Experimentally, CsH (Fm-3m) has a band gap of 4.4 eV (at zero pressure) and a density of 3.42 g/cm³ (rock salt, direct determination).
Q: What does r2SCANh give for rock-salt CsH (space group No. 225)?
A: The computed min. direct gap is 3.26 eV and the calculated density is 3.43 g/cc.

Q: What does HSE06 give for Mo₂Nb₂O₁₁ (space group No. 12)?
A: The computed min. direct gap is 4.01 eV.